Simulation summary

Ti-Nb-Li compound Ti₃NbLi₄ (Im3̄m); SevenNet-0 (machine-learned potential); highest zone-centre vibration of the computed cell 447.2 cm⁻¹
chalcopyrite AgGaSe₂; DFT (PBEsol); highest zone-centre vibration of the computed cell 242.8 cm⁻¹